Simulation summary

[r2SCAN] Sn₂Sc₆As (space group P-62m): magnetic moment per atom = 0.5 Bohr magnetons per atom
[r2SCAN] TiZr₄Sc₃ (space group Pmm2): magnetic moment per atom = 0.0 Bohr magnetons per atom
[r2SCAN] Tc₂MgSr₃O₉ (space group P-3m1): magnetic moment per atom = 0.0 Bohr magnetons per atom
[r2SCAN] Fe₂Mn₁₀Y (space group C222₁): magnetic moment per atom = 0.0 Bohr magnetons per atom